Calculated properties

amorphous phase of In-Ga-Zn-O with 1:3:6 cation stoichiometry, Ga atom (neighbours O at 1.83, 1.88 and 1.94 Å; H at 1.57 Å; nearest metal Zn at 3.04 Å; 1.57 Å from the defect) at an O vacancy holding one H (charge -1; as H on metal; the missing O was bonded to 1 Ga and 3 Zn; nearest metals Zn at 1.4 Å, Zn at 1.4 Å, Zn at 1.6 Å, Zn at 3.4 Å and Zn at 3.4 Å)
functional: HSE06 on r²SCAN geometries
remark: such values missed their lab check; a learned potential made the glass; metals trap two of the electrons, and in HSE06 such forms are almost never as stable as charge +1
⁷¹Ga quadrupolar coupling constant C_Q: 24.6 MHz
quadrupolar asymmetry: 0.62

a-GaZnO (Ga:Zn = 2:1), Ga atom (neighbours O at 1.79, 1.84 and 1.85 Å; H at 1.60 Å; nearest metal Ga at 2.83 Å; 1.6 Å from the defect) at interstitial H (charge -1; as H on metal; nearest metals Ga at 1.6 Å, Zn at 1.8 Å, Ga at 2.9 Å, Ga at 3.2 Å and Zn at 3.2 Å)
functional: LAK on r²SCAN geometries
remark: such values missed their lab check; a learned potential made the glass; usually not the lowest form at this charge; includes a lasting rearrangement of the glass
⁷¹Ga quadrupolar coupling constant C_Q: -9.6 MHz
quadrupolar asymmetry: 0.56

amorphous Ga$_{2}$O$_{3}$, Ga atom (bonded to 4 O at 1.84 to 1.87 Å), defect-free, quenched sample 1
functional: LAK on r²SCAN geometries
remark: such values missed their lab check; a learned potential made the glass; the sign means little, as η is near 1
⁷¹Ga quadrupolar coupling constant C_Q: 13.1 MHz

InGaZnO$_{4}$ (amorphous, quench rate = 270 K/ps), Ga atom (bonded to 4 O; 3.01 Å from the defect) at an O vacancy holding one H (charge +1; as H on metal; the missing O was bonded to 2 In and 1 Ga; nearest metals Ga at 1.9 Å, In at 2.1 Å, In at 2.5 Å, Ga at 3.5 Å and In at 3.5 Å)
functional: HSE06 on r²SCAN geometries
remark: such values missed their lab check; a learned potential made the glass
⁷¹Ga quadrupolar coupling constant C_Q: 20.4 MHz

amorphous phase of In-Ga-Zn-O with 1:1:2 cation stoichiometry, Ga atom (bonded to 4 O at 1.82 to 1.86 Å), defect-free, quenched sample 2
functional: LAK on r²SCAN geometries
remark: such values missed their lab check; a learned potential made the glass
⁷¹Ga quadrupolar coupling constant C_Q: 17.5 MHz

amorphous phase of In-Ga-Zn-O with 3:2:1 cation stoichiometry, Ga atom (bonded to 5 O; 3.95 Å from the defect) at an O vacancy holding one H (charge -1; as H on metal; the missing O was bonded to 2 In and 1 Zn; nearest metals In at 2.0 Å, Zn at 2.3 Å, In at 2.5 Å, Ga at 2.8 Å and Ga at 3.4 Å)
functional: r²SCAN
remark: such values missed their lab check; a learned potential made the glass; it may ionize in a larger cell; metals trap two of the electrons, and in HSE06 such forms are almost never as stable as charge +1
⁷¹Ga quadrupolar coupling constant C_Q: 14.5 MHz
quadrupolar asymmetry: 0.61

a-InGaO (In:Ga = 1:1), Ga atom (bonded to 5 O; 3.51 Å from the defect) at an O vacancy holding one H (charge -1; as H on metal; the missing O was bonded to 1 In and 2 Ga; nearest metals In at 1.5 Å, Ga at 1.7 Å, Ga at 2.7 Å, Ga at 3.5 Å and In at 3.7 Å)
functional: LAK on r²SCAN geometries
remark: such values missed their lab check; a learned potential made the glass; metals trap two of the electrons, and in HSE06 such forms are almost never as stable as charge +1; the sign means little, as η is near 1
⁷¹Ga quadrupolar coupling constant C_Q: -13.2 MHz

amorphous phase of In-Ga-Zn-O with 2:3:1 cation stoichiometry, Ga atom (bonded to 5 O at 1.84 to 2.08 Å), defect-free, quenched sample 2
functional: r²SCAN
remark: such values missed their lab check; a learned potential made the glass
⁷¹Ga quadrupolar coupling constant C_Q: -15.9 MHz
quadrupolar asymmetry: 0.59